Within PBE0-D3(BJ)/SMD//B3LYP-D4 with no outer waters, the aqueous conversion of [Au(C2HO4)(H2O)3]²⁺ (square planar, singlet, ligand bound by 1 carboxyl O, protonated at carboxyl O) to [Au(C2HO4)(H2O)2]²⁺ (square planar, singlet, ligand bound by 2 carboxyl O, protonated at carboxyl O) (balanced by liquid water; ligand, in any protonation state: oxalate) (remark: not checked against measurements) is found to have a ΔG°(25 °C) of -4.2 kJ/mol.
the first transition state for cleavage of the Si-N bond in the silicon nitride cluster model SiF3-NHSi(NH2)3 by aqueous HF2⁻ (3 further explicit waters, etchant at 1 mol/L, associative path; at this point: Si-F forms) was studied in ωB97M-V/SMD//B3LYP-D4, where its Si–N(leaving group) Wiberg bond index equals 0.84, its q_IAO(central Si) equals 2.07 e, its IAO partial charge of the leaving nitrogen atom equals -1.23 e and its Wiberg bond index (WBI) for the incipient Si–F bond equals 0.06.
Within HSE06, interstitial Pd in rhombohedral LaAlO3 (R-3c) (remark: a lower state may be missing; this method missed its lab check on levels) is found to have a zero-phonon line (ZPL) for electron capture at q = +2 of 2.75 eV, a Franck–Condon relaxation energy on electron trapping by the +2 charge state of 1.41 eV, an average phonon energy for electron capture in charge state +2 of 82 meV, a lower limit of the Huang-Rhys parameter for electron capture at q = +2 of 17.3, a classical ΔEb for nonradiative electron capture at charge +2 of 0.32 eV and a luminescence band maximum for radiative capture of an electron by the defect with charge +2 of 1.33 eV.
Solute Rh atoms in molybdenum hemicarbide (Pbcn) (chemical-potential range limited by precipitation of the pure elements or by vacancies forming spontaneously, without other compounds as competing phases) was studied in optB86b-vdW on r2SCAN geometries (remark: not checked against measurements), where its equilibrium Ea for interstitial diffusion from the ground-state site, Mo-rich equals 4.90 eV and its equilibrium Ea for interstitial diffusion from the ground-state site, C-rich equals 5.18 eV.